formula & symmetry & case & expt. & functional & remark & calculated electronic band gap [eV] \\
\hline
AgPY & P-6m2 & - & - & HISS & - & 0.00 \\
Al8Si & I4/mmm & - & - & rSCAN & - & 0.00 \\
antiperovskite Sr3PbO & Pm-3m & +1% biaxial strain in the (110) plane & - & HSE06 hybrid DFT & - & 0.19 \\
AlMgZn & F-43m & - & - & HSE06 hybrid DFT & - & 0.00 \\
Sm2YZn & P4mm & - & - & HISS & - & 0.00 \\
Hf2N3V2 & Imm2 & - & - & PBEsol+DMFT & - & 0.00 \\
Mg2OS & Pmmn & - & - & DD-PBE0 & - & 4.87 \\
Co2In3Ni & P4/mmm & - & - & PBEsol+SOC & - & 0.00 \\
AlB2GaSb4 & Amm2 & - & - & TASK & - & 0.32 \\
Ag2Si2Y & I4/mmm & - & - & BEEF-vdW & - & 0.00 \\
C6N6O3 & P6_3/m & pressure: 4 GPa & - & mTASK & - & 2.88 \\
CHf3N3Zr & Amm2 & - & - & DFT-LDA & - & 0.00 \\
O4SiZn2-III & Pnma & -0.5% equibiaxial strain in (010) & unstrained O4SiZn2 (willemite, R-3): band gap = 5.4 eV & r2SCAN+D3(BJ)-ATM & - & 3.38 \\
GaInPSb & Pmm2 & +1.5% [100] uniaxial strain & - & r2SCAN meta-GGA & - & 0.31 \\
GdLiO2 & R-3m & - & - & DFT (PBEsol) & - & 2.48 \\
ordered Sc0.5Al0.5N & P4/mmm & +0.8% equibiaxial strain in (001) & - & DD-r2SCANH & - & 1.86 \\
Fe2CuPt & P4/mmm & - & - & r2SCAN meta-GGA & - & 0.00 \\
Ge3Hf3N8 & R-3m & (11-20) plane strained biaxially by +3%, remaining dimensions unchanged & - & PBE0 & - & 3.02 \\
Co4Mn3Fe & Im-3m & - & - & PBEsol+DMFT & - & 0.00 \\
InGa2Al3Sb6 & P3m1 & at 3 GPa & - & HSEsol & - & 0.96 \\
AgCuIn2S2Se2 & P1 & - & - & M11 & - & 5.65 \\
LiPt2Au9 & P-3m1 & - & - & HSE06 hybrid DFT & - & 0.00 \\
CrPb3SeTe3 & R3m & - & - & HSE06 hybrid DFT & doubtful: the run may have ended in a false, metastable or unconverged electronic or spin state & 0.00 \\
NiCu2 & I4/mmm & -1.6% uniaxial strain along [110] & - & HSE06 hybrid DFT & - & 0.00 \\